Relaxed structures from a DFT study of interstitial H in amorphous In-Ga-Sn oxide (In:Ga:Sn = 1:1:1)

They can include metastable forms and reference structures, such as a clean host or a free molecule. Learned potentials proposed many of the starting structures, and made any amorphous part.

A periodic cell (Ga19HIn19O95Sn19, charge +1), relaxed in r2SCAN:
153
Lattice="12.5001 0 0 0 12.5001 0 0 0 12.5001" pbc="T T T"
Sn 12.116 10.068 0.019
O 7.802 0.37 0.127
Sn 4.032 12.439 0.077
O 2.039 3.949 0.204
O 2.365 6.583 0.468
Sn 2.461 8.674 0.5
O 11.292 2.952 0.561
In 5.328 6.616 0.572
Sn 4.094 3.172 0.702
Ga 9.796 4.035 0.752
O 10 5.795 0.76
Ga 11.601 7.081 0.922
O 3.349 10.714 0.909
O 0.417 8.562 1.036
Sn 7.107 11.106 1.065
Sn 7.584 2.13 1.228
O 0.361 0.777 1.275
O 3.195 1.31 1.351
H 11.919 3.089 1.386
O 10.141 8.243 1.367
O 5.546 12.361 1.458
O 5.766 2.657 1.736
O 11.266 10.737 1.737
O 7.091 6.522 1.89
Ga 8.904 6.916 1.861
In 1.629 5.077 1.995
Ga 1.654 1.971 2.054
O 5.968 9.816 2.15
O 8.955 3.411 2.304
O 12.396 6.177 2.318
O 8.68 11.066 2.326
O 0.315 3.259 2.513
O 3.078 3.577 2.467
O 4.519 6.295 2.493
O 2.918 8.746 2.467
Ga 11.975 12.208 2.519
Ga 4.157 10.175 2.569
Ga 10.014 9.623 2.763
O 7.617 1.169 2.982
O 10.705 0.787 3.248
In 5.504 0.753 3.305
O 9.468 6.033 3.428
O 8.609 8.581 3.461
Sn 6.116 6.021 3.662
O 0.752 11.385 3.66
O 3.918 11.746 3.677
O 11.423 8.69 3.777
O 1.701 1.483 3.903
Ga 12.2 6.981 3.926
Sn 8.891 12.415 3.892
In 3.24 7.278 3.989
In 6.839 9.5 4.068
In 11.912 2.385 4.199
O 6.882 4.234 4.189
Sn 8.927 4.25 4.183
O 2.041 5.393 4.18
O 4.701 9.163 4.297
In 2.936 3.338 4.524
O 6.869 11.61 4.457
O 4.632 1.995 4.609
O 1.275 7.887 4.598
O 9.939 10.84 4.622
Sn 0.43 9.669 4.676
Sn 2.323 12.264 4.698
O 6.885 7.394 5.005
O 10.115 2.965 5.105
O 4.643 6.108 5.103
In 9.057 7.28 5.117
O 11.79 5.888 5.287
O 0.934 3.345 5.635
O 2.313 10.342 5.581
Ga 0.909 5.246 5.73
O 8.679 0.677 5.754
O 11.841 1.109 5.898
In 5.719 3.22 5.937
O 8.995 5.352 5.884
Ga 4.128 9.826 5.891
O 3.756 3.781 6.324
O 12.124 10.398 6.319
O 10.156 8.416 6.364
O 1.943 0.238 6.599
Sn 10.034 10.536 6.633
In 6.908 12.115 6.559
Sn 5.601 6.707 6.813
O 7.899 10.193 6.755
O 4.906 11.189 6.82
Sn 10.099 1.653 6.875
O 6.441 4.872 6.949
O 4.309 8.296 6.853
O 6.335 1.561 7.051
Sn 0.843 1.857 7.06
O 1.615 5.698 7.341
In 1.301 10.588 7.581
In 8.361 4.849 7.749
O 1.632 8.53 7.835
O 10.136 12.306 7.779
O 7.051 7.555 7.899
O 8.991 2.862 8.043
O 11.734 2.503 8.093
Ga 10.353 8.014 8.131
In 3.168 4.461 8.157
Ga 7.076 9.428 8.297
O 2.023 2.62 8.434
O 4.492 6.21 8.526
O 10.245 9.806 8.522
Ga 0.993 6.949 8.571
O 9.443 6.469 8.697
Ga 4.673 11.304 8.707
Ga 5.776 1.756 8.783
In 3.511 8.235 8.832
O 6.714 11.492 8.798
O 4.956 3.336 8.989
O 2.931 10.604 9.05
O 11.791 7.369 9.061
O 0.385 11.597 9.141
O 4.442 0.566 9.211
O 5.248 9.441 9.223
Ga 12.17 3.355 9.675
O 7.56 4.91 9.749
In 10.808 11.605 9.728
O 0.398 5.054 9.757
O 7.806 8.854 9.915
O 7.21 1.579 9.987
Ga 7.873 6.844 9.96
O 2.169 7.088 10.05
In 2.96 2.001 10.2
In 8.915 2.819 10.208
In 5.41 4.982 10.205
O 3.108 4.37 10.296
O 10.55 4.153 10.375
Sn 10.908 6.137 10.418
Ga 1.709 11.231 10.391
O 10.418 1.289 10.619
Sn 7.349 12.229 10.636
O 8.996 11.188 10.728
O 0.67 2.255 10.789
O 6.264 6.899 11.055
O 9.336 7.223 11.135
O 2.53 0.108 11.224
In 5.954 9.085 11.203
Ga 9.102 9.258 11.245
O 10.91 9.424 11.163
Sn 1.757 5.497 11.303
O 1.45 9.819 11.562
O 5.761 11.302 11.575
O 12.047 11.858 11.609
O 4.479 1.849 11.696
O 12.282 6.324 11.876
Sn 11.91 1.31 11.98
O 8.459 3.192 12.263
O 5.044 4.714 12.309
O 4.345 8.324 12.293
O 7.676 9.487 12.485

A periodic cell (Ga19HIn19O95Sn19, charge +1), relaxed in HSE06:
153
Lattice="12.5001 0 0 0 12.5001 0 0 0 12.5001" pbc="T T T"
Sn 12.116 10.066 0.018
O 7.783 0.361 0.123
Sn 4.033 12.443 0.078
O 2.049 3.972 0.194
O 2.346 6.592 0.458
Sn 2.463 8.669 0.506
O 11.283 2.912 0.571
In 5.336 6.609 0.574
Sn 4.086 3.174 0.688
Ga 9.792 4.001 0.764
O 10.012 5.756 0.772
Ga 11.611 7.08 0.923
O 3.357 10.725 0.912
O 0.417 8.567 1.025
Sn 7.11 11.127 1.085
Sn 7.575 2.121 1.226
O 0.353 0.767 1.281
O 3.179 1.324 1.318
H 11.912 3.057 1.378
O 10.139 8.208 1.402
O 5.54 12.371 1.466
O 5.767 2.662 1.696
O 11.27 10.722 1.739
O 7.098 6.526 1.89
Ga 8.917 6.867 1.854
In 1.622 5.064 1.986
Ga 1.653 1.954 2.063
O 5.972 9.844 2.155
O 8.928 3.407 2.31
O 12.413 6.184 2.319
O 8.683 11.068 2.336
O 0.315 3.24 2.513
O 3.073 3.576 2.452
O 4.54 6.304 2.492
O 2.936 8.748 2.457
Ga 11.964 12.197 2.522
Ga 4.157 10.19 2.567
Ga 10.018 9.609 2.773
O 7.616 1.135 2.957
In 5.514 0.736 3.324
O 10.706 0.778 3.26
O 9.445 6.031 3.446
O 8.617 8.612 3.509
Sn 6.124 6.025 3.658
O 0.744 11.384 3.674
O 3.903 11.758 3.69
O 11.442 8.699 3.786
O 1.728 1.48 3.902
Ga 12.228 6.994 3.924
Sn 8.894 12.412 3.904
In 3.25 7.279 3.97
In 6.835 9.505 4.054
In 11.901 2.393 4.193
O 6.887 4.253 4.193
Sn 8.917 4.257 4.192
O 2.055 5.398 4.165
O 4.705 9.186 4.297
In 2.956 3.337 4.505
O 6.877 11.61 4.471
O 4.676 2.034 4.581
O 1.298 7.912 4.578
O 9.946 10.861 4.648
Sn 0.434 9.673 4.685
Sn 2.305 12.26 4.704
O 6.875 7.397 4.971
O 10.115 2.981 5.09
O 4.648 6.128 5.09
In 9.029 7.281 5.132
O 11.829 5.906 5.284
O 0.95 3.348 5.618
O 2.307 10.357 5.599
O 8.679 0.703 5.75
Ga 0.935 5.245 5.723
O 11.839 1.149 5.894
O 8.993 5.354 5.894
Ga 4.122 9.83 5.893
In 5.715 3.227 5.957
O 3.752 3.783 6.31
O 12.127 10.381 6.323
O 10.119 8.417 6.38
O 1.923 0.26 6.583
Sn 10.036 10.533 6.645
In 6.915 12.122 6.565
Sn 5.587 6.719 6.799
O 4.277 8.29 6.84
O 7.927 10.247 6.804
O 4.926 11.17 6.828
Sn 10.103 1.66 6.869
O 6.444 4.892 6.93
Sn 0.85 1.882 7.044
O 6.329 1.559 7.053
O 1.617 5.679 7.35
In 1.282 10.562 7.595
In 8.348 4.861 7.759
O 7.026 7.612 7.814
O 10.161 12.314 7.763
O 1.62 8.517 7.857
O 9.012 2.877 8.044
O 11.753 2.503 8.093
Ga 10.334 8.01 8.14
In 3.178 4.45 8.152
Ga 7.063 9.434 8.301
O 2.036 2.609 8.428
O 4.495 6.21 8.512
O 10.283 9.807 8.525
Ga 0.989 6.928 8.577
O 9.403 6.486 8.715
Ga 4.668 11.305 8.707
Ga 5.781 1.757 8.789
In 3.507 8.219 8.814
O 6.685 11.476 8.823
O 4.98 3.348 8.975
O 11.77 7.312 9.038
O 2.925 10.608 9.03
O 4.441 0.573 9.199
O 5.224 9.426 9.245
O 0.383 11.555 9.163
Ga 12.177 3.351 9.678
O 7.535 4.929 9.748
In 10.81 11.618 9.718
O 0.41 5.041 9.783
O 7.8 8.823 9.909
O 7.229 1.556 9.975
Ga 7.888 6.825 10.024
O 2.174 7.079 10.043
In 2.957 1.98 10.189
In 8.942 2.783 10.205
In 5.397 4.988 10.2
O 3.117 4.375 10.282
O 10.549 4.156 10.356
Sn 10.906 6.129 10.43
Ga 1.726 11.211 10.389
O 10.444 1.286 10.617
Sn 7.323 12.216 10.644
O 8.982 11.201 10.68
O 0.671 2.248 10.795
O 6.262 6.905 11.078
O 2.546 0.091 11.213
O 9.352 7.213 11.159
In 5.934 9.09 11.209
Ga 9.085 9.289 11.223
O 10.889 9.422 11.197
Sn 1.772 5.498 11.297
O 1.457 9.824 11.584
O 5.729 11.322 11.572
O 12.024 11.852 11.622
O 4.457 1.853 11.688
O 12.275 6.328 11.872
Sn 11.925 1.296 11.979
O 8.476 3.151 12.262
O 5.021 4.723 12.3
O 4.35 8.322 12.319
O 7.655 9.547 12.452

A periodic cell (Ga19HIn19O95Sn19, charge -1), relaxed in r2SCAN:
153
Lattice="12.5001 0 0 0 12.5001 0 0 0 12.5001" pbc="T T T"
Sn 12.11 10.071 0.016
O 7.764 0.336 0.121
O 11.54 3.222 0.131
Sn 4.023 12.446 0.118
O 2.107 3.858 0.215
O 2.347 6.536 0.47
Sn 2.444 8.644 0.517
H 10.304 0.728 0.643
In 5.364 6.618 0.561
Sn 4.142 3.194 0.74
Ga 10.036 3.929 0.746
O 10.064 5.731 0.706
Ga 11.634 7.09 0.94
O 3.345 10.711 0.938
O 0.419 8.584 1.083
Sn 7.108 11.092 1.09
Sn 7.703 2.119 1.221
O 0.407 0.628 1.31
O 10.127 8.178 1.417
O 3.241 1.365 1.455
O 5.53 12.318 1.49
O 5.855 2.603 1.679
Ga 8.947 6.775 1.78
O 11.249 10.684 1.76
O 7.137 6.465 1.861
Ga 1.582 1.841 2.022
In 1.63 4.987 1.999
O 5.974 9.786 2.162
O 9.11 3.36 2.3
O 12.429 6.16 2.321
O 8.677 11.045 2.351
O 3.388 3.873 2.498
O 4.605 6.468 2.499
O 2.905 8.747 2.486
Ga 11.938 12.165 2.541
O 0.514 3.232 2.638
Ga 4.163 10.167 2.585
Ga 10.004 9.573 2.772
O 7.654 1.146 2.963
In 5.52 0.804 3.279
O 10.728 0.763 3.326
O 9.489 6.021 3.413
O 8.61 8.615 3.55
Sn 6.15 6.011 3.662
O 0.744 11.357 3.687
O 3.947 11.732 3.706
O 11.418 8.644 3.805
O 1.793 1.449 3.916
Ga 12.233 6.94 3.94
Sn 8.898 12.402 3.92
In 3.237 7.25 3.986
In 6.834 9.502 4.097
In 11.965 2.368 4.212
O 6.931 4.224 4.152
Sn 8.97 4.232 4.169
O 2.025 5.387 4.215
O 4.71 9.157 4.32
In 2.952 3.322 4.461
O 6.876 11.612 4.476
O 4.686 2.022 4.615
O 1.283 7.873 4.617
Sn 0.42 9.643 4.686
O 9.958 10.845 4.656
Sn 2.334 12.226 4.715
O 6.886 7.377 5.015
O 10.173 2.976 5.111
O 4.649 6.083 5.084
In 9.069 7.266 5.119
O 11.806 5.857 5.301
O 2.312 10.308 5.595
O 8.641 0.741 5.742
O 0.959 3.297 5.672
Ga 0.913 5.185 5.76
O 11.856 1.082 5.911
O 9.033 5.338 5.873
Ga 4.118 9.8 5.912
In 5.693 3.211 6.028
O 3.721 3.794 6.297
O 12.13 10.366 6.334
O 10.143 8.406 6.396
O 1.943 0.196 6.612
In 6.905 12.121 6.575
Sn 10.044 10.509 6.653
Sn 5.557 6.7 6.808
O 4.211 8.249 6.849
O 7.906 10.211 6.781
Sn 10.105 1.672 6.863
O 6.478 4.908 6.891
O 4.903 11.141 6.863
O 6.24 1.505 7.104
Sn 0.839 1.818 7.109
O 1.569 5.626 7.401
In 1.308 10.584 7.59
In 8.38 4.85 7.745
O 10.094 12.302 7.729
O 6.949 7.614 7.891
O 1.577 8.508 7.88
O 8.907 2.835 7.987
O 11.719 2.503 8.087
In 3.148 4.382 8.173
Ga 10.333 8.014 8.171
Ga 7.031 9.459 8.306
O 2.093 2.516 8.444
O 4.455 6.187 8.523
Ga 0.963 6.915 8.583
O 10.315 9.813 8.556
O 9.311 6.544 8.66
Ga 4.604 11.291 8.747
Ga 5.663 1.725 8.842
O 6.69 11.462 8.825
O 5.041 3.402 8.858
In 3.468 8.208 8.86
O 11.734 7.207 9.039
O 2.865 10.589 9.098
O 0.38 11.677 9.068
O 5.188 9.435 9.247
O 4.366 0.53 9.281
O 7.516 4.905 9.736
In 10.817 11.755 9.675
Ga 11.985 3.177 9.831
O 0.344 4.858 9.919
Ga 7.844 6.847 9.945
O 7.789 8.875 9.909
O 7.128 1.555 10.021
O 2.14 6.997 10.047
O 10.382 4.205 10.132
In 8.811 2.824 10.179
In 5.385 4.974 10.19
O 3.117 4.303 10.309
O 10.424 1.37 10.393
In 2.715 1.981 10.369
Ga 1.578 11.268 10.44
Sn 10.879 6.088 10.506
Sn 7.345 12.2 10.648
O 9.038 11.205 10.71
O 0.557 1.995 10.793
O 6.241 6.922 11.036
O 9.284 7.189 11.139
In 5.93 9.097 11.211
Ga 9.099 9.274 11.222
O 2.511 0.048 11.307
Sn 1.728 5.412 11.324
O 10.899 9.273 11.259
O 12.116 11.812 11.52
O 1.439 9.772 11.556
O 5.746 11.288 11.59
O 4.402 1.851 11.713
O 12.305 6.414 11.865
Sn 11.628 1.277 12.143
O 8.552 3.176 12.271
O 5.086 4.719 12.296
O 4.322 8.309 12.293
O 7.676 9.503 12.47

A periodic cell (Ga19HIn19O95Sn19, charge -1), relaxed in HSE06:
153
Lattice="12.5001 0 0 0 12.5001 0 0 0 12.5001" pbc="T T T"
Sn 12.079 10.041 0.01
O 7.709 0.329 0.125
O 11.508 3.206 0.109
Sn 4.008 12.399 0.069
O 2.117 3.878 0.205
O 2.387 6.538 0.447
Sn 2.447 8.639 0.526
H 10.319 0.713 0.631
In 5.36 6.602 0.563
Sn 4.103 3.203 0.673
Ga 10.028 3.889 0.8
O 10.124 5.675 0.878
O 3.327 10.686 0.939
Ga 11.629 7.056 0.972
O 0.421 8.569 1.054
Sn 7.709 2.102 1.25
Sn 7.142 11.154 1.219
O 0.424 0.641 1.343
O 3.29 1.332 1.463
O 10.145 8.143 1.488
O 5.489 12.276 1.46
O 5.841 2.608 1.611
O 7.149 6.448 1.846
O 11.297 10.664 1.775
Ga 8.966 6.754 1.855
In 1.641 4.984 1.995
Ga 1.633 1.831 2.058
O 6.002 9.787 2.17
O 9.075 3.314 2.345
O 8.756 11.038 2.348
O 12.497 6.189 2.352
O 3.352 3.799 2.469
O 4.606 6.401 2.486
O 2.954 8.725 2.475
O 0.528 3.217 2.627
Ga 4.178 10.181 2.584
Ga 11.939 12.158 2.559
Ga 10.062 9.556 2.823
O 7.561 0.995 2.894
In 5.329 0.989 3.088
O 10.708 0.76 3.307
O 9.442 6.013 3.495
Sn 6.155 5.956 3.627
O 8.672 8.63 3.62
O 0.763 11.374 3.71
O 3.957 11.77 3.687
O 11.486 8.667 3.832
O 1.856 1.463 3.927
Sn 8.889 12.36 3.948
Ga 12.29 6.972 3.963
In 3.272 7.259 3.989
In 6.837 9.419 4.09
In 11.954 2.374 4.172
O 6.932 4.192 4.17
Sn 8.959 4.234 4.215
O 2.055 5.396 4.212
O 4.71 9.171 4.331
In 2.964 3.362 4.475
O 7.009 11.465 4.531
O 4.704 2.093 4.607
O 1.338 7.907 4.626
Sn 0.463 9.664 4.711
O 10.034 10.873 4.685
Sn 2.354 12.232 4.716
O 6.888 7.331 4.875
O 10.207 3.008 5.103
O 4.668 6.078 5.064
In 9.02 7.26 5.208
O 11.847 5.894 5.314
O 0.98 3.319 5.648
O 2.337 10.343 5.609
O 8.643 0.801 5.708
Ga 0.936 5.198 5.76
O 11.882 1.124 5.859
O 9.027 5.314 5.918
Ga 4.126 9.77 5.942
In 5.689 3.242 6.07
O 3.723 3.823 6.314
O 12.166 10.365 6.35
O 10.112 8.416 6.454
In 6.912 12.134 6.537
O 1.948 0.225 6.596
Sn 10.095 10.509 6.685
Sn 10.123 1.69 6.823
Sn 5.51 6.736 6.786
O 4.031 8.173 6.798
O 6.471 4.964 6.909
O 4.947 11.078 6.898
O 8.048 10.407 6.953
O 6.224 1.497 7.089
Sn 0.855 1.849 7.061
O 1.561 5.64 7.415
O 6.866 7.952 7.442
In 1.321 10.635 7.59
O 10.201 12.337 7.68
In 8.366 4.831 7.781
O 1.515 8.566 7.929
O 8.903 2.811 7.968
O 11.735 2.461 8.055
In 3.14 4.403 8.183
Ga 10.227 8.014 8.248
Ga 7.051 9.527 8.321
O 2.076 2.538 8.427
Ga 0.901 6.963 8.53
O 4.5 6.221 8.55
O 9.018 6.661 8.573
O 10.389 9.821 8.612
Ga 5.636 1.728 8.82
O 5.046 3.417 8.823
In 3.427 8.198 8.847
Ga 4.609 11.279 8.785
O 6.608 11.437 8.9
O 11.633 7.034 8.951
O 2.866 10.589 9.091
O 0.412 11.705 9.084
O 4.313 0.555 9.221
O 5.145 9.371 9.281
In 10.863 11.88 9.626
Ga 11.91 3.034 9.838
O 7.515 4.81 9.799
O 7.826 8.818 9.907
O 7.091 1.559 10.018
O 10.348 4.156 10
O 0.302 4.748 10.021
O 2.075 6.971 9.999
In 8.775 2.818 10.185
In 5.389 4.964 10.177
Ga 7.981 6.7 10.176
In 2.694 1.918 10.313
O 3.131 4.328 10.295
O 10.508 1.454 10.383
Ga 1.587 11.224 10.438
Sn 11.052 5.913 10.534
O 9 11.398 10.559
Sn 7.213 12.223 10.696
O 0.58 1.949 10.817
O 6.324 6.914 11.094
Ga 9.046 9.594 11.084
O 9.474 6.903 11.174
In 5.905 9.1 11.202
O 2.488 0.018 11.304
Sn 1.751 5.411 11.318
O 10.761 9.241 11.372
O 5.533 11.364 11.464
O 12.058 11.781 11.524
O 1.414 9.75 11.555
O 4.334 1.848 11.686
O 12.369 6.366 11.928
Sn 11.672 1.26 12.181
O 8.563 3.131 12.3
O 5.078 4.719 12.273
O 4.339 8.296 12.301
O 7.609 9.78 12.331

A periodic cell (Ga19HIn19O95Sn19, charge +1), relaxed in r2SCAN:
153
Lattice="12.5001 0 0 0 12.5001 0 0 0 12.5001" pbc="T T T"
O 7.662 9.47 0.002
Sn 12.114 10.053 0.025
O 7.848 0.334 0.144
O 1.285 4.116 0.146
Sn 4.047 12.414 0.102
H 0.351 3.745 0.168
O 11.451 2.988 0.368
O 2.374 6.557 0.442
Sn 2.456 8.665 0.527
In 5.314 6.605 0.58
O 10.044 5.737 0.728
Sn 4.369 3.061 0.8
Ga 9.986 3.949 0.754
Ga 11.582 7.079 0.897
O 3.353 10.715 0.952
O 0.417 8.553 1.054
Sn 7.12 11.092 1.085
O 0.376 0.714 1.288
Sn 7.765 2.08 1.271
O 3.212 1.35 1.353
O 10.106 8.205 1.371
O 5.574 12.388 1.48
O 11.254 10.706 1.745
O 5.987 2.677 1.808
Ga 8.92 6.813 1.803
O 7.107 6.485 1.874
In 1.595 5.104 2.015
Ga 1.619 1.897 2.058
O 5.976 9.828 2.189
O 9.118 3.358 2.328
O 3.184 3.742 2.275
O 12.363 6.19 2.308
O 8.681 11.047 2.361
O 4.558 6.37 2.519
O 2.908 8.736 2.492
Ga 11.983 12.166 2.533
Ga 4.163 10.148 2.598
O 0.526 3.268 2.689
Ga 9.999 9.585 2.759
O 7.692 1.143 3.027
O 10.728 0.766 3.256
In 5.598 0.65 3.394
O 9.47 6.023 3.421
O 8.601 8.593 3.515
Sn 6.147 6.027 3.669
O 0.76 11.355 3.68
O 3.958 11.707 3.721
O 11.417 8.679 3.783
O 1.831 1.442 3.91
Ga 12.176 6.969 3.925
Sn 8.944 12.395 3.931
In 3.256 7.269 4.022
In 6.844 9.498 4.112
In 11.911 2.398 4.184
O 6.924 4.245 4.185
Sn 8.964 4.237 4.19
O 2.082 5.377 4.171
O 4.709 9.13 4.318
In 2.942 3.335 4.417
O 4.69 2.073 4.477
O 6.867 11.614 4.5
O 1.266 7.853 4.603
Sn 0.427 9.639 4.701
O 9.964 10.825 4.651
Sn 2.34 12.218 4.718
O 6.886 7.378 5.043
O 10.127 2.946 5.13
O 4.663 6.063 5.114
In 9.056 7.264 5.117
O 11.801 5.834 5.259
O 0.957 3.324 5.627
O 2.322 10.311 5.587
Ga 0.927 5.209 5.709
O 8.688 0.659 5.788
O 11.867 1.096 5.877
In 5.698 3.228 5.899
O 8.999 5.339 5.896
Ga 4.136 9.809 5.907
O 3.714 3.72 6.294
O 12.126 10.378 6.34
O 10.158 8.409 6.353
O 1.948 0.202 6.623
In 6.921 12.119 6.607
Sn 10.036 10.525 6.65
Sn 5.603 6.671 6.829
O 7.878 10.172 6.761
O 4.899 11.182 6.833
Sn 10.131 1.637 6.886
O 4.328 8.272 6.86
O 6.287 1.568 7.046
Sn 0.869 1.852 7.042
O 6.428 4.828 6.981
O 1.625 5.702 7.315
In 1.304 10.615 7.589
In 8.362 4.802 7.759
O 1.644 8.549 7.769
O 10.16 12.285 7.781
O 7.026 7.529 7.945
O 8.983 2.819 8.05
O 11.749 2.488 8.07
Ga 10.32 8.005 8.115
In 3.148 4.438 8.152
Ga 7.059 9.418 8.307
O 2.023 2.623 8.439
O 4.461 6.177 8.532
Ga 0.969 6.986 8.487
O 10.196 9.788 8.536
O 9.422 6.456 8.682
Ga 4.658 11.304 8.719
Ga 5.756 1.76 8.787
In 3.5 8.247 8.817
O 6.706 11.495 8.807
O 11.774 7.373 9.007
O 4.859 3.297 9.076
O 2.922 10.598 9.072
O 4.433 0.562 9.226
O 5.236 9.442 9.232
O 0.375 11.57 9.167
Ga 12.181 3.337 9.659
O 7.511 4.913 9.74
O 0.341 5.067 9.712
In 10.795 11.587 9.743
Ga 7.824 6.836 9.94
O 7.768 8.851 9.933
O 7.19 1.578 9.998
O 2.122 7.139 9.991
In 2.967 2.014 10.225
In 8.94 2.767 10.223
In 5.37 4.981 10.223
O 10.53 4.144 10.283
O 3.024 4.389 10.388
Sn 10.865 6.129 10.358
Ga 1.702 11.239 10.418
O 10.407 1.214 10.571
Sn 7.346 12.226 10.647
O 0.677 2.178 10.728
O 8.973 11.161 10.73
O 6.219 6.889 11.066
O 9.296 7.207 11.118
O 2.554 0.106 11.249
Sn 1.644 5.608 11.245
In 5.938 9.084 11.217
O 10.892 9.419 11.177
Ga 9.084 9.233 11.252
O 1.46 9.819 11.589
O 5.758 11.303 11.597
O 12.056 11.842 11.622
O 4.54 1.815 11.721
O 12.236 6.482 11.781
Sn 11.889 1.294 11.969
O 8.559 3.153 12.289
O 5.015 4.689 12.33
O 4.337 8.332 12.322

A periodic cell (Ga19HIn19O95Sn19, charge +1), relaxed in HSE06:
153
Lattice="12.5001 0 0 0 12.5001 0 0 0 12.5001" pbc="T T T"
Sn 12.116 10.053 0.025
O 7.836 0.326 0.143
O 1.272 4.127 0.14
Sn 4.047 12.425 0.108
H 0.35 3.746 0.156
O 11.456 2.965 0.357
O 2.347 6.558 0.429
Sn 2.454 8.651 0.527
In 5.328 6.598 0.582
O 10.053 5.704 0.732
Sn 4.371 3.067 0.794
Ga 9.991 3.916 0.756
Ga 11.587 7.072 0.891
O 0.414 8.551 1.036
O 3.364 10.731 0.953
Sn 7.123 11.115 1.103
O 0.367 0.703 1.301
O 3.203 1.368 1.332
Sn 7.764 2.069 1.269
O 10.103 8.17 1.401
O 5.572 12.406 1.49
O 11.259 10.689 1.75
O 6.006 2.708 1.763
Ga 8.931 6.767 1.795
O 7.113 6.492 1.879
In 1.584 5.083 2.01
Ga 1.617 1.869 2.07
O 5.979 9.859 2.196
O 9.105 3.349 2.329
O 3.193 3.753 2.264
O 12.377 6.196 2.305
O 8.683 11.046 2.373
O 4.582 6.38 2.518
O 2.923 8.736 2.475
Ga 11.969 12.154 2.539
Ga 4.16 10.16 2.592
O 0.532 3.244 2.696
Ga 10.001 9.568 2.763
O 7.686 1.11 3.006
O 10.725 0.755 3.269
In 5.601 0.624 3.419
O 9.45 6.016 3.433
O 8.61 8.621 3.563
Sn 6.155 6.033 3.671
O 0.751 11.356 3.699
O 3.944 11.709 3.736
O 11.433 8.688 3.793
O 1.875 1.438 3.912
Ga 12.205 6.984 3.918
Sn 8.942 12.393 3.943
In 3.266 7.268 3.997
In 6.839 9.501 4.098
In 11.895 2.404 4.181
Sn 8.953 4.24 4.193
O 6.929 4.262 4.183
O 2.093 5.377 4.157
O 4.711 9.144 4.317
In 2.964 3.333 4.4
O 4.735 2.1 4.453
O 6.868 11.61 4.518
O 1.29 7.879 4.578
Sn 0.43 9.643 4.712
O 9.964 10.848 4.683
Sn 2.326 12.212 4.728
O 6.885 7.379 5.026
O 10.123 2.958 5.115
O 4.668 6.092 5.106
In 9.043 7.258 5.125
O 11.837 5.857 5.253
O 0.968 3.323 5.614
O 2.318 10.319 5.603
Ga 0.948 5.206 5.701
O 8.682 0.681 5.786
O 11.861 1.131 5.873
In 5.698 3.226 5.912
O 8.997 5.336 5.9
Ga 4.133 9.811 5.908
O 3.72 3.727 6.276
O 12.127 10.355 6.347
O 10.119 8.412 6.366
O 1.917 0.209 6.611
In 6.924 12.123 6.62
Sn 10.032 10.521 6.664
Sn 5.597 6.676 6.822
O 7.894 10.212 6.812
O 4.91 11.171 6.84
Sn 10.133 1.639 6.88
O 4.329 8.277 6.861
Sn 0.871 1.87 7.028
O 6.435 4.841 6.955
O 6.283 1.566 7.056
O 1.625 5.684 7.32
In 1.287 10.594 7.604
In 8.355 4.808 7.765
O 1.644 8.538 7.785
O 10.176 12.29 7.767
O 7.001 7.557 7.919
O 11.762 2.482 8.069
O 9.004 2.83 8.052
In 3.155 4.425 8.144
Ga 10.314 8.004 8.12
Ga 7.037 9.423 8.317
O 2.043 2.605 8.422
O 4.459 6.171 8.517
Ga 0.969 6.969 8.49
O 10.231 9.788 8.538
O 9.404 6.464 8.688
Ga 4.649 11.31 8.72
Ga 5.759 1.763 8.8
In 3.5 8.232 8.804
O 6.674 11.489 8.829
O 11.763 7.333 8.989
O 4.874 3.308 9.073
O 2.914 10.607 9.058
O 4.429 0.572 9.221
O 0.372 11.53 9.19
O 5.212 9.435 9.257
Ga 12.179 3.335 9.657
O 7.477 4.949 9.721
O 0.338 5.058 9.722
In 10.797 11.596 9.737
O 7.755 8.842 9.934
O 7.21 1.558 9.991
Ga 7.82 6.839 9.959
O 2.127 7.127 9.985
In 2.965 2.006 10.217
In 8.976 2.719 10.221
In 5.358 4.993 10.217
O 10.523 4.144 10.268
O 3.012 4.387 10.371
Sn 10.853 6.123 10.355
Ga 1.718 11.226 10.421
O 10.444 1.206 10.565
O 0.682 2.177 10.723
O 8.961 11.175 10.688
Sn 7.321 12.213 10.655
O 6.212 6.901 11.083
O 9.3 7.206 11.117
O 2.567 0.098 11.243
Sn 1.64 5.605 11.236
In 5.919 9.091 11.23
Ga 9.068 9.258 11.236
O 10.872 9.428 11.21
O 1.469 9.825 11.612
O 5.735 11.321 11.6
O 12.045 11.839 11.639
O 4.519 1.823 11.723
O 12.22 6.476 11.769
Sn 11.915 1.285 11.964
O 8.585 3.105 12.283
O 4.984 4.701 12.317
O 4.339 8.328 12.349
O 7.645 9.525 12.479
